Computed values

Compound; Symmetry; Functional; Remark; Hole effective mass (harmonic mean over directions) [m_0]
Sr2CaF6; Immm, no. 71; r²SCAN+D3(BJ)-ATM; doubtful; 2.513
Cs2K2BeAs2; R-3m, no. 166; SCAN; -; 1.603
Cd4HgSeTe4; I-4m2, no. 119; r2SCAN; -; 0.160
Rb3CuI2; Immm, no. 71; LAK; doubtful; 3.333